Computed values

rev-vdW-DF2 predicts that the reaction Ti(CH3)2Cp2(g) + 6 Al(CH3)2Cl(g) + 13/2 H2(g) → Al3Ti(s) + 3 Al(CH3)Cl2(g) + 2 CpH(g) + 11 CH4(g) (remark: this method missed its lab check, putting depositions too far uphill) has a reaction energy without zero-point or thermal corrections of -6.53 eV, a ΔG_rxn (200 °C, each gas at 1 bar) of -6.29 eV, a ΔG_rxn (300 °C, each gas at 1 bar) of -6.43 eV and a ΔG_rxn (400 °C, each gas at 1 bar) of -6.53 eV.
DFT (PBEsol) gives the band of the bend of OH bonded to Hf and Si (one mode per cell) at the reacting site after the step O-HfBr3* + H → O-HfBr2* + HBr (earlier: HfBr4 binds at O-H and loses Br as HBr) on (101)-oriented alpha-cristobalite SiO2 with 4.9 Q3 Si-OH surface sites per nm² (A_cell = 1.6 nm²) (remark: not checked against measurements; the product may have lower forms) an IR intensity per cell from the dynamic dipole normal to the surface of 100 km/mol.
r2SCAN ΔSCF on r2SCAN+rVV10 geometries predicts that a C atom (bonded to H and 2 C, and to Cu of the surface; one of 3 alike) of intact adsorbed Ru(EtCp)2 on bare Cu(100) (coverage 0.99 per nm²) (remark: its lab check passed, but had no case like this; partly dissociated, with a bond stretched by over 18%) has a C 1s core-level binding energy relative to EF (calibrated against one experimental peak) of 284.28 eV.
ωB97M-V/SMD//B3LYP-D4 predicts that the oxidation of the Al–Sb bond in the AlSb cluster model AlCl2(H2O)-SbH2 by Br2 in aqueous solution (concerted oxidation with 3 additional explicit waters, etchant concentration 1 mol L⁻¹) (remark: this method missed its lab check; the change with temperature is unreliable; rough, as its top isn't a saddle; the metal has fewer neighbors than in many solids, so may react far more easily than its film; the metal may hold too few waters; ωB97M-V's barriers on metals are below measured ones) has a Gibbs free energy barrier at 80 °C (largest rise from the reactants or any preceding minimum) of 19.7 kJ mol⁻¹ and a log10(k_Eyring/s⁻¹) per bond at 80 °C with 1 mol/L etchant of 9.9.